DFT results

We ran PBEsol on a (001)-oriented film of Sc₂SnO₅ (film thickness ~10 Å, plane indexed on the ordered lattice, S replacing the outermost O atoms) and found that its average nearest-neighbor distance ⟨dNN⟩ is 2.146 angstrom, its vertical height h between the lowest and highest atoms is 11.95 angstrom and its dNN between a substituted site and the rest of the film is 2.330 angstrom. We ran PBE+D3(BJ) on an atomically thin sheet of PtSSe (space group #11) (2-layer-thick film) and found that its average nearest-neighbor distance ⟨dNN⟩ is 2.431 angstrom, its vertical height h between the lowest and highest atoms is 7.551 angstrom and its average spacing between adjacent layers is 4.921 angstrom.